First-principles data

| crystal | space group | case | theory | remark | result | experimental value |
|---|---|---|---|---|---|---|
| Cl6Tl2W(1 1 0) surface | Fm-3m | 7.1 Å slab | DFT-PBE | - | electronic DOS in a window of about ±0.2 eV centered on the Fermi energy 1.297 states/eV per atom | - |
| MgCdZn6O8 | Pm | - | AM05 | - | average electron effective mass 0.17 mₑ | - |
| ordered Al0.5Ga0.5P | P-4m2 | - | PET-MAD-S 1.6 (machine-learned potential) | - | highest zone-center phonon frequency of the computed cell 429.6 cm⁻¹; mixing enthalpy with respect to F-43m AlP and F-43m GaP 1.308 meV/atom | - |
| ordered Ge0.5Si2Sn0.5C2 | Cm | neutral interstitial carbon, 30-site supercell, all Δμ = 0 relative to the elemental phases | TPSS | doubtful: it includes the strain energy of another functional's geometry | energy of formation 2.77 eV | - |
| rock-salt BaSe | Fm-3m | (001) surface, 16.4 Å film | TPSS | - | electron affinity (EA) 2.34 eV | BaSe (cubic, Fm-3m): electron affinity = 0.95 eV (298 K) |
| layered perovskite LaLiO4Ti(1 0 0) surface | - | 9.4 Å slab | DFT (LDA) | - | valence band maximum below the vacuum level 5.33 eV | - |
| GeSSb2Te3 | R3m | free-standing 2D crystal, thickness 1 layer | vdW-DF-cx | doubtful | electron affinity (EA) 4.97 eV | - |
| Ag2CoCu4Ni | Pm | - | DFT (LDA) | doubtful: it includes the strain energy of another functional's geometry | mixing enthalpy with respect to P3m1 CoAgCu2 and P3m1 NiAgCu2 10.59 meV/atom | - |